strontium selenate (space group I41/a, #88), (001) surface, 12.1 Å film | DFT-r2SCAN | conduction band minimum below the vacuum level: 3.1 eV
TiVMo2N4 (space group P-6m2), (11-20) surface, 5.6 Å film | HSE12 (remark: doubtful) | conduction band minimum below the vacuum level: 3.7 eV
cadmium selenate (space group Pmn21, #31), (100) surface, 6.6 Å film | DFT-PBEsol | conduction band minimum below the vacuum level: 5.5 eV
In4AlP4Sb (space group Cm, #8), (11-20) surface, 8.4 Å film | vdW-DF-cx | conduction band minimum below the vacuum level: 4.0 eV